DFT results

amorphous InGaZnO4, O atom (bonded to 1 In, 2 Ga and 1 Zn; 3.41 Å from the defect) at interstitial H (charge -1; as a hydroxyl; nearest metals Zn at 2.5 Å, Zn at 2.5 Å, Ga at 2.7 Å, In at 2.9 Å and Ga at 3.0 Å) / DFT-r2SCAN (remark: such values missed their lab check; a learned potential made the glass; it may ionize in a larger cell; metals trap two of the electrons, and in HSE06 such forms are almost never as stable as charge +1) / ¹⁷O quadrupole coupling C_Q (eQV_zz/h) -3.09 MHz / EFG asymmetry parameter η 0.65
non-crystalline In–Ga–Zn oxide with [In]:[Ga]:[Zn] = 3:1:1, O atom (bonded to 3 In and 1 Zn; 2.90 Å from the defect) at an O vacancy holding one H (charge -1; as H on metal; the missing O was bonded to 2 In and 2 Zn; nearest metals Ga at 1.6 Å, In at 1.6 Å, Zn at 2.1 Å, Ga at 3.2 Å and Zn at 3.4 Å) / DFT-r2SCAN (remark: such values missed their lab check; a learned potential made the glass; it may ionize in a larger cell; metals trap two of the electrons, and in HSE06 such forms are almost never as stable as charge +1) / ¹⁷O quadrupole coupling C_Q (eQV_zz/h) -2.36 MHz / EFG asymmetry parameter η 0.70
non-crystalline In–Ga–Zn oxide with [In]:[Ga]:[Zn] = 2:1:1, O atom (bonded to 2 In and 1 Ga; 3.41 Å from the defect) at an O vacancy (charge +2; the missing O was bonded to 2 In and 1 Ga; nearest metals In at 2.2 Å, Ga at 2.9 Å, Zn at 3.2 Å, In at 3.4 Å and Ga at 3.8 Å) / LAK on r2SCAN geometries (remark: such values missed their lab check; a learned potential made the glass) / ¹⁷O quadrupole coupling C_Q (eQV_zz/h) 4.28 MHz
non-crystalline In–Ga–Zn oxide with [In]:[Ga]:[Zn] = 1:1:4, O atom (bonded to 2 Ga and 1 Zn at 1.86 to 2.06 Å), quenched, defect-free, sample ID 3 / r2SCAN with semicore states (remark: such values missed their lab check; a learned potential made the glass) / ¹⁷O quadrupole coupling C_Q (eQV_zz/h) 4.15 MHz
non-crystalline In–Ga–Zn oxide with [In]:[Ga]:[Zn] = 1:3:2, O atom (bonded to 2 Ga and 1 Zn; 3.52 Å from the defect) at interstitial H (charge -1; as a hydroxyl; nearest metals Zn at 2.5 Å, In at 2.7 Å, Ga at 2.8 Å, In at 2.8 Å and In at 3.0 Å) / LAK on r2SCAN geometries (remark: such values missed their lab check; a learned potential made the glass; metals trap two of the electrons, and in HSE06 such forms are almost never as stable as charge +1; includes a lasting rearrangement of the glass) / ¹⁷O quadrupole coupling C_Q (eQV_zz/h) 3.75 MHz
non-crystalline In–Ga–Zn oxide with [In]:[Ga]:[Zn] = 4:2:3, O atom (bonded to 2 In and 1 Zn; 2.99 Å from the defect) at an O vacancy holding one H (charge -1; as H on metal; the missing O was bonded to 1 In, 1 Ga and 2 Zn; nearest metals In at 1.4 Å, In at 2.1 Å, In at 2.1 Å, Zn at 3.0 Å and Ga at 3.4 Å) / LAK on r2SCAN geometries (remark: such values missed their lab check; a learned potential made the glass; metals trap two of the electrons, and in HSE06 such forms are almost never as stable as charge +1) / ¹⁷O quadrupole coupling C_Q (eQV_zz/h) 5.83 MHz
amorphous In2O3, O atom (bonded to 3 In at 2.04 to 2.09 Å), defect-free, quenched sample 1 / DFT-r2SCAN (remark: such values missed their lab check; a learned potential made the glass) / ¹⁷O quadrupole coupling C_Q (eQV_zz/h) 3.66 MHz / EFG asymmetry parameter η 0.49
non-crystalline In–Ga–Zn oxide with [In]:[Ga]:[Zn] = 1:2:1, O atom (bonded to 1 In and 2 Ga; 3.54 Å from the defect) at an O vacancy holding one H (charge -1; as H on metal; the missing O was bonded to 1 Ga and 3 Zn; nearest metals Zn at 1.7 Å, Zn at 1.8 Å, Zn at 2.3 Å, Ga at 2.8 Å and In at 3.5 Å) / HSE06 on r2SCAN geometries (remark: such values missed their lab check; a learned potential made the glass; metals trap two of the electrons, and in HSE06 such forms are almost never as stable as charge +1) / ¹⁷O quadrupole coupling C_Q (eQV_zz/h) 6.00 MHz
amorphous In-Ga-Zn oxide (In:Ga:Zn = 1:1:2), O atom (bonded to 2 Ga and 1 Zn; 3.44 Å from the defect) at an O vacancy (charge 0; the missing O was bonded to 1 In, 1 Ga and 2 Zn; nearest metals Zn at 1.8 Å, Ga at 2.1 Å, In at 2.5 Å, Zn at 2.6 Å and Zn at 2.9 Å) / LAK on r2SCAN geometries (remark: such values missed their lab check; a learned potential made the glass) / ¹⁷O quadrupole coupling C_Q (eQV_zz/h) 4.44 MHz
amorphous Ga-Zn oxide (Ga:Zn = 1:1), O atom (bonded to 3 Ga at 1.81 to 1.93 Å), defect-free, quenched sample 1 / r2SCAN with semicore states (remark: such values missed their lab check; a learned potential made the glass) / ¹⁷O quadrupole coupling C_Q (eQV_zz/h) 5.30 MHz